When hexagonal MoMgN2 [P6_3/mmc] (+1.6% uniaxial strain along [11-20]) is calculated with PET-OMat-S+D3(BJ) (machine-learned potential), the directionally averaged lattice thermal conductivity κ_L at room temperature is 57.73 W/m-K, the κ_ph(300 K) perpendicular to the c axis is 71.97 W/m-K, the lattice thermal conductivity κ_L along c at room temperature is 29.25 W/m-K and the κ_l,avg (300 K, no isotope scattering) is 71.49 W/m-K.
We ran HLE16 on monoclinic ThLi2Cs2O4 [C2/m] (on the lattice of Rb2Li2ThO4) and found that its average high-frequency dielectric constant is 3.103 and its polarization-averaged long-wavelength refractive index is 1.762.
We ran WC on orthorhombic GaIn2Sc3N6 [Amm2] and found that its calculated band gap is 0.87 eV.
We ran LDA on tetragonal Ag2AuSc [I4/mmm] and found that its electronic density of states near the Fermi level (within about 0.2 eV) is 0.408 states/eV per atom and its avg. Fermi velocity v_F is 5.284 10⁵ m/s.
When tetragonal Au4BC [P4/mmm] is calculated with HSE06, the volume per atom is 15.0 A^3/atom.
When Ag2TiSTe2 [Cmc21] is calculated with PBEsol (remark: doubtful: a reported test of magnetic order or of stability may not show what is said of it), the highest phonon frequency at q = 0 for the cell used in the calculation is 392.8 cm⁻¹.
We ran PBEsol on tetragonal Au2TaMg [P4/mmm] and found that its calculated band gap is 0.00 eV.
When K3VO4 [I-42m] (+2% biaxial strain in the (001) plane, other dimensions held) is calculated with PBEsol, the lowest zone-center optical phonon frequency (negative if imaginary) is 76.82 cm⁻¹, the average high-frequency dielectric constant is 2.573, the polarization-averaged long-wavelength refractive index is 1.604 and the refractive index difference n_e − n_o is -0.002.
When cubic scandium orthoniobate [F-43m] is calculated with vdW-DF3-opt1, the volume per atom is 28.3 A^3/atom.
We ran PBEsol on orthorhombic AlGaB2N4 [Amm2] and found that its lowest zone-center optical phonon frequency (negative if imaginary) is 196.7 cm⁻¹, its average high-frequency dielectric constant is 5.159, its directionally averaged lattice thermal conductivity κ_L at room temperature is 76.45 W/m-K, its κ_l,avg (300 K, no isotope scattering) is 81.26 W/m-K and its polarization-averaged long-wavelength refractive index is 2.271.
When Nb3WSn2 [Amm2] is calculated with PBEsol, the volume per atom is 18.2 A^3/atom.
When rhombohedral ReMnSrBa2O8 [R3m] is calculated with MGGAC, the net magnetic moment μ is 0.31 μB/atom.
When MgPt2In [I4/mmm] (+1.5% biaxial strain in the (001) plane) is calculated with SevenNet-l3i5 (machine-learned potential), the lowest zone-center optical phonon frequency (negative if imaginary) is 90.13 cm⁻¹.
We ran PBEsol on tetragonal TiSiC2 [P-4m2] (-1% uniaxial strain along [001]) and found that its strain-induced change in total energy is 0.773 meV per atom and its axial stress under uniaxial loading (tensile positive) is -2.034 GPa.
When monoclinic Zn4BeSe2Te3 [Cm] is calculated with r²SCAN, the lowest zone-center optical phonon frequency (negative if imaginary) is 49.27 cm⁻¹.
When AuO2F6 [P-1] (at 1 GPa) is calculated with HSE06+D3(BJ), the max. atomic spin moment m_s is 0.315 μB.